DFT results

3C-SiC, Gd$_{Si}$ defect | DD-RSH-CAM (remark: this charge state isn't settled) | distance from the Gd atom to its nearest neighbour, C (charge +2): 2.26 Å | displacement of the Gd atom from the lattice site (charge +2): 0.22 Å | distance from the Gd atom to its nearest neighbour, C (charge +1): 2.24 Å | displacement of the Gd atom from the lattice site (charge +1): 0.24 Å | distance from the Gd atom to its nearest neighbour, C (charge 0): 2.23 Å | displacement of the Gd atom from the lattice site (charge 0): 0.19 Å